Computed values

Within PBEsol, Ge2Si7C (R3m) is found to have an average DOS within approximately ±0.2 eV of the Fermi level of 0.059 states/eV per atom.
Mn2CoPt (Cmmm) (on the lattice of Mn2CoNi) was studied in LDA, where its average DOS within approximately ±0.2 eV of the Fermi level equals 1.278 states/eV per atom and its Fermi velocity averaged over the Fermi surface equals 3.477 10⁵ m/s.
TaNi (Pnma) was studied in PET-OMat-S (machine-learned potential), where its softest optical mode frequency at q = 0 (negative if unstable) equals 67.95 cm^-1.
Within r²SCAN0, MgIn2HfO6 (R-3) is found to have a calculated bandgap of 5.45 eV.
Al5Sb3Te3 (Pmm2) (+1% biaxial strain in the (001) plane) was studied in HSE06, where its calculated bandgap equals 1.45 eV.
half-Heusler TiNiGe (+2.4% uniaxial strain along [111]) was studied in r2SCAN, where its electron effective mass equals 0.96 m₀.
Within PBEsol, MgLaNi2P2 (P-3m1) is found to have a softest optical mode frequency at q = 0 (negative if unstable) of 118.0 cm^-1.
Within vdW-DF3-opt1, ordered GaTe0.5S0.5 (P-6m2) (P3m1 order with 0% unlike pairs) (remark: doubtful: it includes the strain energy of another functional's geometry) is found to have a total energy with respect to the P-3m1 configuration with 0% unlike-atom pairs of -0.113 meV per atom.
SrAg2Se2 (C2/c) (on the lattice of SrAg2Te2) was studied in HSE06, where its mean nearest-neighbor separation equals 2.812 angstrom and its d_avg (Se site to first-shell neighbours) equals 2.752 angstrom.
BaVO3 (Pm-3m) was studied in LDA (remark: doubtful: it includes the strain energy of another functional's geometry), where its heat of formation equals -3.15 eV atom⁻¹.
FePtSe4 (P2_1/c) (on the lattice of FeNiSe4) was studied in PET-OMat-S (machine-learned potential), where its bulk modulus equals 158 GPa.
C14H16Cu2N8S4 (P-1) (at 0.5 GPa) was studied in HLE16, where its magnetic moment per atom equals 0.05 μB/atom.
Within HSE06, NaAuI6 (P-1) is found to have a bulk modulus of 5 GPa.
BaSn (P63/mmc) was studied in r2SCAN (remark: doubtful), where its average DOS within approximately ±0.2 eV of the Fermi level equals 1.006 states/eV per atom and its Fermi velocity averaged over the Fermi surface equals 4.241 10⁵ m/s.
Al3In3P2N3Sb (Pmm2) (-0.5% biaxial strain in the (100) plane) was studied in AM05, where its calculated bandgap equals 0.00 eV.
Within LDA, periclase (magnesia) is found to have a ν_VRH of 0.188, an aggregate compressional wave velocity VP of 9.769 km s⁻¹, a polycrystalline shear wave velocity of 6.053 km s⁻¹ and a θD from elastic constants of 954.4 K. When MgO (Fm-3m) is measured, the Poisson's ratio is 0.18 (rock salt, 293 K), the longitudinal speed of sound is 9.692 km/s (periclase, 298 K, isotropic average from single crystal, ultrasonic interferometry), the transverse speed of sound is 5.9974 km/s and the Debye temperature is 946 K (calorimetric, low-temperature limit).